compound	symmetry	system	functional	result
Co-Pd-Sn compound CoPdSn2	P-3m1, #164	(10-10) surface plane, 3.4 Å thick layer	DFT-r2SCAN	electronic density of states near the Fermi level (within about 0.2 eV) 0.622 states/eV per atom; DOS spin polarization near E_F -21.95 %; highest spin moment of any atom 1.552 μB
chromium diphosphide (CrP2)	-	(100)-oriented film, approximately 7 Å thick, with W on the outermost Cr sites	DFT-PBEsol	electronic density of states near the Fermi level (within about 0.2 eV) 0.534 states/eV per atom
BaSrCuGe	-	(11-20) film, about 9 Å thick (on the ordered crystal's own axes), with La for the outermost Ba	DFT-r2SCAN	electronic density of states near the Fermi level (within about 0.2 eV) 0.395 states/eV per atom; DOS spin polarization near E_F 59.15 %; highest spin moment of any atom 0.130 μB
Mg-Sc-Pd compound Mg2ScPd	F-43m, #216	(110) surface plane, 4.7 Å thick layer	r2SCAN+rVV10	electronic density of states near the Fermi level (within about 0.2 eV) 1.046 states/eV per atom
CHf4N3	P-3m1, #164	-	MGGAC	electronic density of states near the Fermi level (within about 0.2 eV) 0.225 states/eV per atom
ZrNiSi2	Cmcm	-	DFT-r2SCAN	electronic density of states near the Fermi level (within about 0.2 eV) 0.185 states/eV per atom
rhombohedral nickel subsulfide (0001)	-	9.3 Å thick layer	DFT-r2SCAN	electronic density of states near the Fermi level (within about 0.2 eV) 0.813 states/eV per atom
Co-Au-Cu-Sn compound CoAu3Cu2Sn6	C2/m, #12	(100) surface plane, 6.5 Å thick layer	r2SCAN+rVV10	electronic density of states near the Fermi level (within about 0.2 eV) 0.497 states/eV per atom
Pd3AgTe	P21/m	(010) surface, 4.7 Å film	HISS	electronic density of states near the Fermi level (within about 0.2 eV) 0.368 states/eV per atom
gadolinium monosilicide (GdSi)	Pnma, #62	(010) surface plane, 5.8 Å thick layer	DFT-r2SCAN	electronic density of states near the Fermi level (within about 0.2 eV) 0.464 states/eV per atom; DOS spin polarization near E_F 62.20 %; highest spin moment of any atom 7.317 μB
Ta4WMn5	P4/mmm	-	DFT-r2SCAN	electronic density of states near the Fermi level (within about 0.2 eV) 0.331 states/eV per atom
Heusler Ru2SiTi	-	-	optB88-vdW	electronic density of states near the Fermi level (within about 0.2 eV) 0.025 states/eV per atom